Calculated properties

According to DFT-PBE, a Cd-for-In substitution (Cd_In) (site 3 of 6) in In2NAs in P3m1 (doped with 16.7% cadmium) has an average DOS within approximately ±0.4 eV of the Fermi level of 0.224 states/eV per atom.